First-principles data

LaMg2Bi2 (P-3m1, no. 164)
functional: r2SCAN
mass density: 6.50 g/cm3
signed distance to the hull of all other phases (positive above): 51 meV per atom
E_coh per atom: 3.03 eV/atom
DOS at EF: 0.52 per eV per atom

Nb4NiGe (P4/mcc, no. 124)
functional: r2SCAN+rVV10
net spin moment: 0.00 μB per atom

Sr4V4O11 (C2/m, no. 12)
functional: r2SCAN
volume per atom: 13.1 Å3/atom

NaMg2F5 (Cmcm, no. 63)
functional: Boltzmann equation in r2SCAN
fractional contribution of intermode tunnelling to κph at T = 300 K from the phonon Boltzmann equation in r2SCAN: 15.82 %
max-to-min anisotropy ratio of the phonon thermal conductivity at 300 K from r²SCAN BTE calculations: 1.53
lowest principal lattice thermal conductivity at 300 K from the phonon Boltzmann equation with r2SCAN force constants: 3.82 W/m-K
mean relative spectral width of the phonon modes at 300 K from Boltzmann transport theory at the r²SCAN level: 3.51 %
average lattice thermal conductivity at 300 K (r2SCAN): 4.8 W/m-K

Co4InAs3 (Imm2)
functional: r2SCAN+rVV10
volume per atom: 13.9 Å3/atom

Y5Bi4Se (R-3m, no. 166)
functional: r2SCAN+rVV10
ΔHf: -1.31 eV/atom

SrGa4O7 (C2/c, no. 15)
functional: r2SCAN0
ΔHf: -2.36 eV/atom

Ge4SeS3 (P-1, no. 2)
functional: r2SCAN+rVV10
net spin moment: 0.00 μB per atom